{"formula": "H-Si(110) surface", "case": "reaction CH3(g) + H* → CH4(g) (abstraction by a radical) at a surface Si atom, 1.25 nm² cell", "xc": "r²SCAN+rVV10", "C-H distance at the transition state (a bond that the reaction forms) [Å]": 1.85, "Si-H distance at the transition state (a bond that the reaction breaks) [Å]": 1.56, "lower bound on the transition state's imaginary frequency [cm-1]": 345}